Relaxed structures from a DFT study of these cases:
- tetrakis(dimethylamido)hafnium adsorbed on a full inhibitor layer of octylphosphonic acid (bound by OctPO3H2 + NH2* → PC8H18O3* + NH3; 4.3 per nm²) on amorphous Si3N4 with 4.3 NH2 and 4.3 NH per nm²
- the reaction [C8H17O3P]H* + Hf(NMe2)4 → [C8H17O3P]Hf(NMe2)3* + HNMe2 (Hf(NMe2)4 = tetrakis(dimethylamido)hafnium) at a full inhibitor layer of octylphosphonic acid (bound by OctPO3H2 + NH2* → PC8H18O3* + NH3; 4.3 per nm²) on amorphous Si3N4 with 4.3 NH2 and 4.3 NH per nm²
- the reaction N-H* + Hf(NMe2)4 → N-Hf(NMe2)3* + HNMe2 (Hf(NMe2)4 = tetrakis(dimethylamido)hafnium) at a full inhibitor layer of octylphosphonic acid (bound by OctPO3H2 + NH2* → PC8H18O3* + NH3; 4.3 per nm²) on amorphous Si3N4 with 4.3 NH2 and 4.3 NH per nm²
- tetrakis(dimethylamido)hafnium adsorbed on a full inhibitor layer of octylphosphonic acid (bound by OctPO3H2 + NH2* → PC8H18O3* + NH3; 4.3 per nm²), less one molecule per cell, on amorphous Si3N4 with 4.3 NH2 and 4.3 NH per nm²
- the reaction [C8H17O3P]H* + Hf(NMe2)4 → [C8H17O3P]Hf(NMe2)3* + HNMe2 (Hf(NMe2)4 = tetrakis(dimethylamido)hafnium) at a full inhibitor layer of octylphosphonic acid (bound by OctPO3H2 + NH2* → PC8H18O3* + NH3; 4.3 per nm²), less one molecule per cell, on amorphous Si3N4 with 4.3 NH2 and 4.3 NH per nm²
- the reaction N-H* + Hf(NMe2)4 → N-Hf(NMe2)3* + HNMe2 (Hf(NMe2)4 = tetrakis(dimethylamido)hafnium) at a full inhibitor layer of octylphosphonic acid (bound by OctPO3H2 + NH2* → PC8H18O3* + NH3; 4.3 per nm²), less one molecule per cell, on amorphous Si3N4 with 4.3 NH2 and 4.3 NH per nm²

They can include metastable forms and reference structures, such as a clean host or a free molecule. Learned potentials proposed many of the starting structures, and made any amorphous part.

A slab (C40H116HfN46O12P4Si31), relaxed in r2SCAN+rVV10 with the first 39 atoms held:
250
Lattice="10.7284 0 0 0.5929 10.8538 0 0 0 35" pbc="T T F"
H 2.188 4.547 6
H 5.754 2.33 6.18
H 10.494 4.261 6.169
H 3.997 7.335 6.398
H 6.981 8.052 6.418
H 3.483 2.948 6.589
H 6.258 10.457 6.727
H 5.228 4.859 6.786
Si 1.007 4.577 6.898
H 1.956 8.568 7.009
H 10.335 1.802 7.178
N 3.734 6.919 7.282
Si 5.192 1.868 7.478
N 3.711 2.662 7.536
N 8.811 6.255 7.483
H 2.967 10.382 7.474
N 5.474 0.144 7.553
H 8.732 0.884 7.606
H 11.187 8.916 7.608
N 0.959 6.191 7.706
Si 7.428 7.49 7.714
N 8.138 0.096 7.828
Si 4.791 5.75 7.882
Si 2.231 7.385 7.867
N 10.335 8.554 8.019
N 1.193 3.546 8.275
Si 10.277 6.88 8.401
N 3.258 10.443 8.433
Si 10.619 2.415 8.501
N 6.178 6.616 8.522
Si 6.697 0.455 8.707
N 6.376 2.136 8.839
Si 2.889 3.427 8.774
Si 9.291 9.658 8.783
Si 8.696 4.95 8.914
N 7.897 8.588 8.904
N 9.094 3.269 8.985
N 3.942 4.813 9.137
N 2.371 7.853 9.543
Si 2.257 0.791 9.618
N 0.538 1.144 9.558
Si 3.486 9.254 9.626
Si 7.485 3.038 9.849
N 9.8 5.964 9.795
N 7.274 4.748 9.886
N 3.086 2.253 9.988
N 4.979 8.649 10.033
Si 6.637 8.917 10.035
Si 6.417 6.202 10.216
N 7.097 10.53 10.334
N 9.631 10.534 10.31
Si 3.942 5.072 10.834
N 3.384 10.535 10.819
Si 10.492 0.316 10.889
Si 1.983 7.038 11.083
N 7.018 7.596 11.104
N 5 6.291 11.212
N 2.304 5.328 11.258
N 7.748 2.499 11.485
Si 10.028 5.756 11.466
Si 8.407 10.33 11.504
Si 3.67 2.457 11.61
Si 4.724 7.932 11.646
N 0.926 9.716 11.601
N 4.671 3.79 11.654
N 0.399 7.065 11.736
N 10.533 4.136 11.859
N 3.025 7.98 12.125
N 4.744 1.246 12.151
N 10.466 1.39 12.266
Si 9.398 2.806 12.329
Si 10.606 8.572 12.319
N 8.951 8.849 12.338
Si 4.381 10.708 12.257
Si 1.459 4.262 12.365
Si 6.432 1.736 12.527
N 2.219 2.712 12.543
N 8.739 6.049 12.544
Si 7.896 7.503 12.549
H 4.801 4.135 12.618
N 5.236 9.273 12.641
Si 2.186 9.389 12.707
N 7.365 0.361 12.863
Si 1.277 1.422 13.182
H 8.55 5.31 13.223
N 2.902 10.841 13.289
H 5.45 9.144 13.628
N 0.884 8.722 13.848
H 7.961 10.812 13.791
O 6.211 2.567 13.934
N 8.964 3.318 13.896
O 1.491 4.969 13.879
O 6.999 7.562 13.908
O 4.042 5.164 14.034
H 1.078 7.85 14.333
H 8.184 2.909 14.387
H 9.736 3.51 14.521
H 0.635 9.45 14.58
O 0.863 1.82 14.723
P 2.794 5.087 14.826
H 2.687 7.387 15.168
H 9.373 7.546 15.16
H 9.007 9.275 15.215
O 4.13 1.891 15.279
P 5.651 1.946 15.33
P 7.101 7.833 15.495
O 6.324 0.618 15.554
H 3.319 3.104 15.572
C 8.821 8.318 15.714
O 6.14 9.059 15.687
H 6.476 10.027 15.664
O 2.715 3.897 15.829
C 2.469 6.537 15.823
O 11.185 10.571 15.763
H 2.995 0.927 15.918
P 0.769 0.873 16.002
H 5.804 4.17 16.098
H 1.408 6.566 16.103
O 2.228 0.418 16.322
O 6.716 6.651 16.275
H 7.27 3.275 16.449
C 6.177 3.212 16.479
H 10.557 2.881 16.803
H 4.413 6.567 16.752
H 3.179 8.806 16.94
C 3.366 6.671 17.056
H 10.426 8.444 17.1
C 9.335 8.375 17.152
C 0.207 1.983 17.303
H 8.734 10.439 17.285
H 9.09 7.439 17.665
C 3.16 8.03 17.715
H 10.085 1.512 17.802
H 2.236 2.547 17.753
H 3.148 5.86 17.758
H 4.619 2.693 17.868
C 5.681 2.959 17.904
C 8.823 9.572 17.95
H 7.768 4.902 18.145
H 2.158 8.078 18.166
H 6.2 2.09 18.327
C 1.307 2.365 18.296
H 5.199 8.36 18.277
H 7.815 9.37 18.332
H 0.758 4.435 18.408
H 5.299 5.016 18.383
H 3.784 10.469 18.497
H 10.743 10.177 18.671
C 5.847 4.171 18.815
C 4.213 8.39 18.756
H 1.505 1.52 18.963
C 0.988 3.614 19.101
C 7.281 4.61 19.081
C 9.763 9.925 19.097
H 8.391 1.066 19.301
H 3.059 4.094 19.336
C 3.961 9.779 19.331
H 7.848 3.766 19.496
H 6.873 6.661 19.569
H 4.233 7.643 19.559
H 6.008 10.379 19.586
H 10.819 3.467 19.713
H 9.932 9.044 19.728
H 3.899 1.515 19.837
H 5.372 3.945 19.776
H 9.376 6.378 19.754
H 3.03 9.769 19.916
C 8.676 0.229 19.955
C 2.17 4.011 19.974
H 1.721 6.115 20.033
C 7.317 5.783 20.056
C 5.089 10.343 20.185
H 10.655 0.906 20.45
H 8.348 10.789 20.474
C 8.699 6.136 20.585
C 4.168 0.888 20.694
H 2.389 3.203 20.683
C 1.985 5.312 20.736
H 6.167 1.72 20.823
H 4.074 5.809 20.802
H 6.67 5.551 20.914
C 9.705 0.717 20.967
H 9.064 2.765 20.966
H 5.3 9.678 21.034
H 9.136 5.257 21.079
H 8.31 8.198 21.057
H 3.269 0.835 21.321
H 1.137 5.221 21.425
C 5.298 1.551 21.465
C 3.237 5.709 21.504
H 10.79 7.752 21.471
C 8.667 7.298 21.573
H 2.772 7.801 21.611
C 9.291 1.986 21.703
H 10.508 10.774 21.692
H 4.989 2.52 21.868
H 0.573 2.681 22.111
H 8.357 1.817 22.25
H 3.519 4.894 22.186
C 10.018 7.563 22.221
H 5.627 0.936 22.309
C 3.084 7.001 22.293
H 7.925 7.083 22.35
H 5.179 7.564 22.292
C 10.371 2.486 22.651
H 10.34 6.697 22.806
H 9.986 8.423 22.892
H 2.272 6.889 23.019
C 4.365 7.408 23.006
H 6.354 4.042 23.117
H 8.062 4.504 23.074
H 8.224 10.256 23.064
H 10.076 3.409 23.152
H 2.806 2.616 23.293
H 10.595 1.747 23.426
H 4.23 8.332 23.571
C 7.171 4.455 23.718
H 4.689 6.632 23.705
H 3.475 1.068 23.821
H 5.836 9.853 23.918
H 8.657 0.479 24.032
H 6.904 5.493 23.974
C 8.433 10.612 24.086
C 3.154 2.051 24.173
H 3.434 4.657 24.436
N 6.68 0.354 24.697
H 8.782 9.741 24.662
H 2.279 1.91 24.826
N 4.228 2.738 24.851
N 7.405 3.653 24.903
C 6.207 10.242 24.878
H 9.405 4.287 25.185
C 3.811 4.059 25.28
Hf 6.11 2.16 25.419
H 5.347 10.69 25.398
H 6.532 9.382 25.483
C 8.448 4.23 25.724
H 4.65 4.616 25.715
H 3.008 4.02 26.033
H 8.197 5.256 26.036
H 8.604 3.633 26.625
H 7.494 0.303 27.44
N 6.252 1.996 27.444
H 4.998 3.638 27.843
C 7.028 0.993 28.146
C 5.592 2.889 28.372
H 6.401 0.405 28.833
H 7.826 1.45 28.751
H 4.911 2.346 29.044
H 6.315 3.424 29.005

A slab (C40H116HfN46O12P4Si31), relaxed in r2SCAN+rVV10 with the first 39 atoms held:
250
Lattice="10.7284 0 0 0.5929 10.8538 0 0 0 35" pbc="T T F"
H 2.188 4.547 6
H 5.754 2.33 6.18
H 10.494 4.261 6.169
H 3.997 7.335 6.398
H 6.981 8.052 6.418
H 3.483 2.948 6.589
H 6.258 10.457 6.727
H 5.228 4.859 6.786
Si 1.007 4.577 6.898
H 1.956 8.568 7.009
H 10.335 1.802 7.178
N 3.734 6.919 7.282
Si 5.192 1.868 7.478
N 3.711 2.662 7.536
N 8.811 6.255 7.483
H 2.967 10.382 7.474
N 5.474 0.144 7.553
H 8.732 0.884 7.606
H 11.187 8.916 7.608
N 0.959 6.191 7.706
Si 7.428 7.49 7.714
N 8.138 0.096 7.828
Si 4.791 5.75 7.882
Si 2.231 7.385 7.867
N 10.335 8.554 8.019
N 1.193 3.546 8.275
Si 10.277 6.88 8.401
N 3.258 10.443 8.433
Si 10.619 2.415 8.501
N 6.178 6.616 8.522
Si 6.697 0.455 8.707
N 6.376 2.136 8.839
Si 2.889 3.427 8.774
Si 9.291 9.658 8.783
Si 8.696 4.95 8.914
N 7.897 8.588 8.904
N 9.094 3.269 8.985
N 3.942 4.813 9.137
N 2.371 7.853 9.543
Si 2.251 0.792 9.629
N 0.533 1.153 9.576
Si 3.481 9.258 9.633
Si 7.485 3.035 9.847
N 9.803 5.963 9.789
N 7.275 4.746 9.888
N 3.076 2.256 10
Si 6.632 8.914 10.03
N 4.973 8.657 10.052
Si 6.411 6.198 10.209
N 7.097 10.526 10.331
N 9.638 10.539 10.309
Si 3.943 5.059 10.836
N 3.368 10.533 10.837
Si 10.491 0.33 10.914
Si 1.986 7.019 11.074
N 7.023 7.587 11.081
N 2.297 5.307 11.23
N 4.995 6.288 11.203
N 7.75 2.486 11.476
Si 10.038 5.744 11.453
Si 8.409 10.334 11.492
Si 3.656 2.441 11.632
N 0.919 9.717 11.609
N 4.659 3.776 11.666
N 0.403 7.056 11.726
Si 4.708 7.923 11.656
N 10.536 4.123 11.827
N 3.007 7.967 12.129
N 4.749 1.233 12.156
N 10.457 1.38 12.317
Si 9.404 2.808 12.321
Si 1.459 4.236 12.348
Si 10.6 8.559 12.287
N 8.954 8.845 12.319
Si 4.376 10.703 12.283
Si 6.445 1.729 12.532
N 8.757 6.049 12.534
Si 7.912 7.499 12.505
N 2.202 2.676 12.583
H 4.77 4.153 12.626
N 5.212 9.253 12.675
Si 2.193 9.393 12.694
N 7.383 0.356 12.858
H 8.484 5.276 13.144
Si 1.26 1.402 13.299
N 2.898 10.82 13.323
H 5.265 9.083 13.681
O 1.519 4.975 13.831
O 6.993 7.54 13.843
H 8.005 10.783 13.773
N 8.954 3.409 13.855
O 4.081 5.275 13.887
N 0.857 8.712 13.855
O 6.242 2.532 13.965
H 9.732 3.863 14.319
H 1.056 7.86 14.374
H 8.527 2.764 14.514
H 0.519 9.424 14.505
P 2.88 5.053 14.74
O 0.846 1.656 14.862
O 4.078 1.795 15.099
H 2.834 7.371 15.175
P 5.604 1.849 15.28
H 3.536 2.718 15.305
H 7.468 5.626 15.409
P 6.943 7.888 15.391
O 6.189 0.5 15.517
O 2.892 3.836 15.637
O 7.941 9.093 15.587
H 7.463 9.993 15.611
O 9.228 1.376 15.802
H 0.478 4.107 15.76
C 2.543 6.493 15.762
O 5.558 8.175 15.792
H 1.473 6.545 16.003
H 8.82 6.556 16.032
P 10.622 1.804 16.143
C 7.732 6.43 16.106
H 5.44 3.952 16.32
C 5.949 3.02 16.586
H 7.026 3.206 16.607
C 10.751 3.576 16.597
H 9.728 3.945 16.71
H 4.429 6.34 16.72
C 3.39 6.471 17.026
H 9.68 8.481 17.108
H 3.512 8.598 17.137
H 8.866 0.056 17.158
O 0.469 1.004 17.316
H 11.221 9.359 17.278
H 6.217 5.96 17.545
C 7.308 6.004 17.51
H 1.898 3.641 17.607
H 7.648 4.977 17.645
H 3.121 5.609 17.64
H 4.468 1.977 17.734
C 3.288 7.763 17.811
C 10.267 9.131 17.759
C 5.433 2.452 17.915
C 0.85 3.794 17.866
H 8.64 2.286 18.027
H 1.005 5.968 18.005
H 7.506 9.863 18.014
N 9.576 10.396 18.043
H 2.511 1.167 18.187
H 6.101 1.645 18.222
H 2.262 7.91 18.173
H 0.611 3.024 18.6
H 9.014 3.905 18.628
C 0.696 5.111 18.612
H 8.918 6.894 18.613
H 5.238 7.482 18.623
H 7.459 7.861 18.573
C 7.826 6.838 18.669
H 10.463 8.608 18.701
H 4.783 9.841 18.705
C 8.271 10.236 18.7
C 8.62 2.927 18.922
H 6.014 4.269 18.947
H 10.372 5.286 18.866
H 4.308 3.964 18.959
C 4.259 7.812 18.979
H 7.353 0.346 19.094
C 5.28 3.47 19.051
C 2.721 1.378 19.234
H 7.574 3.06 19.187
H 2.952 2.446 19.333
Hf 10.43 0.767 19.39
H 3.619 0.826 19.517
C 4.387 9.224 19.519
H 8.384 9.559 19.544
H 2.567 4.923 19.675
H 3.387 9.622 19.738
H 3.951 7.105 19.76
C 1.506 5.066 19.909
N 9.381 2.352 20.002
C 7.43 6.283 20.035
N 1.603 1.028 20.075
H 7.667 5.215 20.079
H 6.344 6.357 20.16
H 1.774 7.166 20.226
C 5.423 2.853 20.443
H 4.838 1.935 20.511
H 1.201 4.176 20.473
H 6.268 9 20.544
H 6.462 2.539 20.601
C 1.334 6.315 20.755
H 10.992 6.532 20.826
C 5.262 9.382 20.754
H 9.72 4.173 21.014
H 9.212 6.925 21.032
H 1.456 9.28 21.025
H 5.392 10.45 20.97
N 10.486 10.519 21.047
C 9.371 3.146 21.201
C 8.13 6.976 21.194
H 7.885 8.043 21.2
H 8.101 0.687 21.479
C 1.958 1.202 21.469
H 3.929 3.951 21.526
H 5.487 4.752 21.471
H 8.358 3.224 21.624
C 5.01 3.772 21.582
C 0.559 9.462 21.621
H 2.315 2.227 21.662
H 10.729 8.52 21.696
H 2.774 0.524 21.768
H 4.78 7.61 21.887
C 9.323 10.748 21.885
H 10.019 2.702 21.959
C 4.711 8.698 22
H 8.705 9.844 21.987
H 1.103 1.013 22.119
H 2.973 6.051 22.145
H 3.641 8.923 22.087
C 1.895 6.248 22.171
H 7.999 5.3 22.536
C 7.808 6.381 22.558
H 1.786 7.236 22.632
H 0.887 9.714 22.645
H 10.867 5.193 22.84
H 6.737 6.492 22.767
H 9.029 0.183 22.906
C 5.36 3.194 22.946
H 1.585 4.213 22.85
H 4.981 2.165 23.013
H 6.452 3.119 23.038
C 1.21 5.218 23.071
H 6.506 8.974 23.181
C 5.429 9.132 23.269
H 9.68 6.945 23.45
H 5.272 10.198 23.457
C 8.613 7.001 23.694
H 8.383 8.069 23.769
H 3.714 3.997 24.046
H 5.106 5.058 23.984
C 4.806 4.009 24.104
H 5.081 8.581 24.146
C 1.395 5.532 24.551
H 2.452 5.638 24.804
H 0.904 6.475 24.806
H 8.626 5.261 24.984
C 8.351 6.319 25.029
H 0.973 4.752 25.189
H 7.292 6.372 25.293
C 5.256 3.498 25.465
H 4.959 2.456 25.609
H 6.344 3.548 25.56
H 8.922 6.777 25.838
H 4.823 4.083 26.279

A slab (C38H109HfN45O12P4Si31), relaxed in r2SCAN+rVV10 with the first 39 atoms held:
240
Lattice="10.7284 0 0 0.5929 10.8538 0 0 0 35" pbc="T T F"
H 2.188 4.547 6
H 5.754 2.33 6.18
H 10.494 4.261 6.169
H 3.997 7.335 6.398
H 6.981 8.052 6.418
H 3.483 2.948 6.589
H 6.258 10.457 6.727
H 5.228 4.859 6.786
Si 1.007 4.577 6.898
H 1.956 8.568 7.009
H 10.335 1.802 7.178
N 3.734 6.919 7.282
Si 5.192 1.868 7.478
N 3.711 2.662 7.536
N 8.811 6.255 7.483
H 2.967 10.382 7.474
N 5.474 0.144 7.553
H 8.732 0.884 7.606
H 11.187 8.916 7.608
N 0.959 6.191 7.706
Si 7.428 7.49 7.714
N 8.138 0.096 7.828
Si 4.791 5.75 7.882
Si 2.231 7.385 7.867
N 10.335 8.554 8.019
N 1.193 3.546 8.275
Si 10.277 6.88 8.401
N 3.258 10.443 8.433
Si 10.619 2.415 8.501
N 6.178 6.616 8.522
Si 6.697 0.455 8.707
N 6.376 2.136 8.839
Si 2.889 3.427 8.774
Si 9.291 9.658 8.783
Si 8.696 4.95 8.914
N 7.897 8.588 8.904
N 9.094 3.269 8.985
N 3.942 4.813 9.137
N 2.371 7.853 9.543
Si 2.254 0.792 9.624
N 0.537 1.155 9.573
Si 3.48 9.257 9.632
N 9.805 5.958 9.792
Si 7.484 3.036 9.853
N 7.274 4.746 9.89
N 3.092 2.248 9.984
Si 6.633 8.912 10.029
N 4.973 8.659 10.052
Si 6.411 6.199 10.212
N 7.096 10.524 10.328
N 9.634 10.552 10.306
Si 3.943 5.066 10.837
N 3.361 10.533 10.839
Si 10.492 0.33 10.905
Si 1.982 7.024 11.076
N 7.03 7.586 11.077
N 2.298 5.315 11.241
N 4.994 6.295 11.21
N 7.747 2.491 11.493
Si 10.032 5.741 11.46
Si 8.409 10.341 11.489
Si 3.673 2.447 11.608
N 0.915 9.714 11.595
N 4.669 3.786 11.663
N 0.398 7.055 11.728
Si 4.7 7.931 11.657
N 10.527 4.123 11.862
N 4.754 1.231 12.131
N 3.002 7.973 12.129
N 10.465 1.382 12.307
Si 9.397 2.8 12.342
Si 10.598 8.561 12.284
N 8.953 8.851 12.314
Si 4.374 10.708 12.28
Si 1.462 4.247 12.36
Si 6.439 1.723 12.539
N 2.215 2.693 12.531
N 8.747 6.049 12.536
Si 7.911 7.505 12.506
H 4.763 4.145 12.632
N 5.203 9.258 12.677
Si 2.186 9.402 12.685
N 7.396 0.362 12.866
Si 1.284 1.429 13.24
H 8.525 5.298 13.191
N 2.883 10.835 13.318
H 5.221 9.078 13.684
H 7.856 10.712 13.735
O 7.006 7.587 13.837
N 0.858 8.719 13.846
N 8.933 3.341 13.897
O 1.504 4.958 13.857
O 6.201 2.493 13.99
O 4.059 5.206 13.966
H 8.243 2.84 14.439
H 1.063 7.866 14.363
H 9.697 3.654 14.481
H 0.517 9.421 14.507
O 0.848 1.896 14.749
P 2.839 5.034 14.803
O 3.912 1.839 14.923
P 5.411 1.744 15.206
H 2.796 7.344 15.24
O 5.912 0.342 15.318
H 3.392 2.775 15.292
H 7.167 5.48 15.253
P 6.709 7.741 15.388
O 5.266 7.954 15.575
O 2.81 3.818 15.718
C 2.48 6.471 15.822
H 7.158 9.826 15.783
H 8.556 6.358 15.887
O 7.607 8.929 15.891
C 7.471 6.226 15.997
H 1.402 6.521 16.012
H 0.376 4.272 16.07
P 0.446 1.849 16.263
H 5.356 3.767 16.355
O 9.966 0.962 16.482
H 9.797 8.884 16.508
C 5.729 2.774 16.622
H 0.854 8.9 16.621
H 6.807 2.843 16.781
C 10.821 3.546 16.832
H 4.31 6.242 16.864
H 9.736 3.596 16.986
C 3.276 6.469 17.124
H 3.472 8.595 17.096
O 1.537 1.257 17.173
C 10.656 8.666 17.156
H 10.669 7.584 17.345
C 7.117 5.707 17.385
H 7.499 4.684 17.46
H 6.032 5.623 17.463
H 4.019 1.86 17.569
H 2.929 5.667 17.778
C 3.263 7.815 17.837
H 8.084 0.956 17.883
C 5.004 2.232 17.865
H 1.908 3.735 17.937
C 0.841 3.816 18.145
H 5.554 1.363 18.233
H 0.792 5.981 18.195
H 2.275 8.025 18.263
N 10.607 9.419 18.386
H 4.944 9.875 18.412
H 8.745 6.556 18.467
H 7.29 7.519 18.529
Hf 0.162 0.356 18.578
C 7.658 6.491 18.559
H 5.238 7.434 18.555
H 7.733 2.494 18.692
H 8.544 9.134 18.697
C 8.096 1.465 18.848
H 5.379 4.183 18.757
C 0.549 5.135 18.844
H 0.594 3.028 18.862
C 4.323 7.901 18.929
C 4.83 3.27 18.993
H 3.778 3.569 19.033
H 10.208 5.208 19.074
C 9.494 9.076 19.241
C 4.628 9.341 19.318
N 9.415 1.461 19.437
H 7.368 0.971 19.51
H 9.597 8.065 19.646
H 3.701 9.823 19.646
H 7.521 4.768 19.838
H 4.011 7.317 19.805
H 2.558 1.868 19.861
H 2.415 5.042 19.916
C 7.285 5.84 19.889
H 6.199 5.899 20.024
H 6.651 9.102 20.041
C 1.356 5.226 20.137
H 9.433 9.767 20.087
H 1.635 7.358 20.249
N 1.25 0.287 20.298
C 5.261 2.774 20.37
H 6.353 2.796 20.445
C 5.695 9.506 20.394
H 4.981 1.722 20.473
H 5.874 10.577 20.548
H 9.133 3.232 20.554
C 2.246 1.247 20.704
C 9.413 2.173 20.692
H 1.04 4.405 20.791
C 1.237 6.552 20.875
H 9.064 6.371 20.953
H 10.908 6.789 21.032
H 3.142 0.75 21.104
C 7.982 6.435 21.102
H 0.745 9.531 21.094
H 10.396 2.145 21.161
H 7.75 7.503 21.181
H 8.683 1.746 21.401
C 1.486 10.273 21.4
H 1.874 1.914 21.501
H 3.586 3.508 21.51
C 4.681 3.541 21.549
H 4.953 4.601 21.48
H 5.453 7.789 21.686
C 5.354 8.878 21.742
H 2.362 9.725 21.778
H 4.301 9.07 21.977
H 3.013 6.453 22.112
C 1.928 6.56 22.237
H 1.072 10.844 22.247
H 7.935 4.681 22.34
C 7.644 5.737 22.412
H 6.558 5.739 22.569
H 7.29 9.305 22.629
H 1.771 7.54 22.703
H 4.894 1.902 22.914
C 5.164 2.966 22.874
H 6.261 2.998 22.904
H 1.863 4.512 22.921
C 6.228 9.426 22.862
H 0.337 5.349 23.045
H 6.05 10.495 23
C 1.417 5.475 23.186
H 9.395 6.486 23.409
C 8.326 6.371 23.619
H 7.939 7.383 23.759
H 6.035 8.929 23.816
H 3.513 3.609 24.086
C 4.606 3.663 24.105
H 4.857 4.73 24.061
C 1.705 5.791 24.647
H 8.542 4.556 24.784
H 2.772 5.957 24.81
C 8.137 5.565 24.896
H 1.179 6.698 24.955
H 7.078 5.468 25.143
H 1.389 4.981 25.307
C 5.122 3.06 25.404
H 4.844 2.006 25.479
H 6.212 3.118 25.457
H 8.637 6.033 25.746
H 4.717 3.574 26.278
